Calculated properties

Task: estimate the r²SCAN result for Mg3S2Te (Immm).
Answer: theoretical density 3.581 g/cm3, ⟨dNN⟩ 2.614 Å, unit-cell parameter a 3.837 Å, b lattice parameter 5.517 Å, c lattice constant 11.59 Å and average Mg-site bond length (6 nearest neighbors) 2.740 Å

Task: estimate the r²SCAN result for Mg3IrAu2 (P4/mmm).
Answer: bulk modulus B 109 GPa

Task: estimate the r²SCAN result for Rb₂KCu₃Bi₂ (R-3m).
Answer: harmonic mean of the directional hole effective masses 0.693 m_e

Task: estimate the PET-OMat-S (machine-learned potential) result for Li₃VO₄ (I4/mmm).
Answer: bulk modulus B 91 GPa

Task: estimate the LDA result for Ge₃TeSSe₄ (P3m1) (on the lattice of Pt3TeSSe4) (remark: doubtful: it relaxed to a cell whose proportions differ from the given one's by over 8%).
Answer: D(E) averaged from about 0.2 eV below to about 0.2 eV above EF 0.448 states/eV per atom

Q: What does MACE-MPA-0 (machine-learned potential) give for BaCaTi₂O₆ (Pmm2)?
A: The V/N is 12.7 Å3/atom.

Task: estimate the PBEsol result for Zr₃NbGa₂C₂ (P-3m1) (P-3m1 order with 17% unlike pairs).
Answer: theoretical band gap Eg 0.00 eV

Task: estimate the PBEsol result for Ta₅WCo₄ (P4/mmm) (on the lattice of Ta5WMo4).
Answer: elastic stiffness coefficient c13 97.49 GPa, elastic stiffness coefficient c33 201.6 GPa, elastic stiffness coefficient c44 38.23 GPa, maximum atom-resolved spin moment 1.546 μ_B, Voigt-Reuss-Hill Poisson ratio ν_VRH 0.349 and polycrystalline longitudinal sound velocity 3.867 km s⁻¹

Task: estimate the HSE06 result for HfNi₄S₄ (I-42m) (-0.5% biaxial strain in the (110) plane).
Answer: D(E) averaged from about 0.2 eV below to about 0.2 eV above EF 0.580 states/eV per atom, strain energy 0.201 meV per atom and average in-plane stress (tensile positive) -0.399 GPa

Task: estimate the r²SCAN result for Zr₄AlN₅ (R-3m).
Answer: theoretical band gap Eg 0.00 eV

Q: What does r²SCAN give for CuZn₂P₂O₈ (P-1) (-3.6% biaxial strain in the (100) plane, other dimensions held)?
A: The maximum atom-resolved spin moment is 0.683 μ_B, the strain energy is 21.95 meV per atom and the average in-plane stress (tensile positive) is -9.167 GPa.

Task: estimate the r²SCAN result for B₇Bi₃As₂Sb₂ (R3m).
Answer: formation energy per atom 0.49 eV per atom

Task: estimate the PBEsol result for BaAs₂O₆ (C2/c) (-0.75% uniaxial strain along [001]).
Answer: effective mass of electrons 0.47 m_e

Q: What does PET-OMat-S (machine-learned potential) give for WCoRu₃ (Cm)?
A: The bulk modulus B is 267 GPa.

Task: estimate the SevenNet-l3i5 (machine-learned potential) result for Zn₂Hg₂STe₃ (R3m).
Answer: GH 15.19 GPa, Young's modulus (Voigt–Reuss–Hill average) 40.54 GPa, elastic stiffness coefficient c11 64.56 GPa, elastic stiffness coefficient c12 30.09 GPa, elastic stiffness coefficient c13 25.67 GPa and elastic stiffness coefficient c33 74.44 GPa

Q: What does r²SCAN+D3(BJ) give for AgTe₂O₅ (C2/c)?
A: The theoretical density is 6.173 g/cm3, the ⟨dNN⟩ is 1.921 Å, the unit-cell parameter a is 12.55 Å, the b lattice parameter is 5.338 Å, the c lattice constant is 7.811 Å and the conventional unit cell angle β is 114.4 °.